Calculated properties

At the HSE06 level, PbSnTeSe (No. 160) shows a computed minimum direct band gap of 0.43 eV and a bandgap calculated with spin–orbit coupling (SOC) of 0.00 eV.
According to r2SCAN, Ti5Ir (Cmmm) has an E_f of -0.4 eV per atom.
According to r2SCAN+rVV10, α-PbO2-type MgH2 has a modulus of rigidity (G) of 37 GPa and a Young's modulus of 89 GPa.
According to G0W0@r2SCAN, AsSe2 (No. 5) has a computed G0W0 band gap of 1.22 eV.
According to r2SCAN, La3NiPt (No. 146) has a volume of 27 Å³ per atom.
At the r2SCAN level, CaSc5Pd6 (Cmmm) shows an E_f of -0.9 eV per atom.
At the r2SCAN level, a dilute Si solute in Ti8CN2 (C2/m) shows a solution energy of Si of 0.86 eV, a heat of solution of silicon at its solubility limit of 3.00 eV and a Si-induced volume change per dopant atom of 8.2 Å³.
According to HSE06, SnSb2Te4 (R-3m) has a computed band-gap energy of 0.6 eV.
At the r2SCAN level, Cs2HfW3O12 (R-3m) shows a volumetric mass density of 6.97 g/cc, an energy above the convex hull of competing phases of 16 meV per atom and an E_coh per atom of 6.29 eV per atom.
At the r2SCAN level, Sc2Sb (P4/nmm) (remark: the magnetic order is undecided) shows a net magnetic moment μ of 0.1 μB per atom.
At the r2SCAN level, Eu3InO (Pm-3m) (remark: the magnetic order is undecided) shows a net magnetic moment μ of 0.0 μB per atom.
According to PBEsol, the Hf2Si(103) surface (No. 140) has a WF of 3.9 eV.